DFT results

[r²SCAN] Ti2PdAu2 (#12): states at the Fermi level = 0.50 per eV per atom
[r²SCAN] Y6Au2Al (#71): states at the Fermi level = 0.95 per eV per atom
[r²SCAN] NaPd6InO8 (Pm-3): states at the Fermi level = 0.15 per eV per atom
[r²SCAN] La3Mg7Ga4 (#12): states at the Fermi level = 0.41 per eV per atom
[r²SCAN] Sc3Ru (#62): states at the Fermi level = 0.68 per eV per atom
[r²SCAN] Ag9In2Ga (P4/mmm): states at the Fermi level = 0.32 per eV per atom
[r²SCAN] Y3Ir2Al9 (#71): states at the Fermi level = 0.24 per eV per atom
[r²SCAN] Sr12Au6N (#148): states at the Fermi level = 0.52 per eV per atom
[r²SCAN] HfTa5Mn4 (P4/mmm): states at the Fermi level = 0.50 per eV per atom
[r²SCAN] Rh2VGe (I4/mmm): states at the Fermi level = 0.39 per eV per atom
[r²SCAN] La6Mg23Sb (#225): states at the Fermi level = 0.63 per eV per atom
[r²SCAN] LiTaH4 (#123): states at the Fermi level = 0.057 per eV per atom
[r²SCAN] AuSb2Se (#12): states at the Fermi level = 0.50 per eV per atom
[r²SCAN] Ni7Pd3 (#12): states at the Fermi level = 1.15 per eV per atom
[r²SCAN] MgFe2Rh3 (P4/mmm): states at the Fermi level = 0.13 per eV per atom
[r²SCAN] Ba2PdPtCu6 (R-3m): states at the Fermi level = 0.085 per eV per atom
[r²SCAN] Ag4ZnGa (#62): states at the Fermi level = 0.22 per eV per atom
[r²SCAN] Y2Pd4AlSn3 (#115): states at the Fermi level = 0.47 per eV per atom
[r²SCAN] Mn6RhPt (#123): states at the Fermi level = 0.38 per eV per atom
[r²SCAN] La2YMg9 (#166): states at the Fermi level = 0.75 per eV per atom
[r²SCAN] LaYPd (P21/c): states at the Fermi level = 0.94 per eV per atom
[r²SCAN] MoPd6Sn (P4/mmm): states at the Fermi level = 0.55 per eV per atom
[r²SCAN] Bi6AsO12 (R-3): states at the Fermi level = 0.48 per eV per atom
[r2SCAN+rVV10] Y2SnP (#166): states at the Fermi level = 0.31 per eV per atom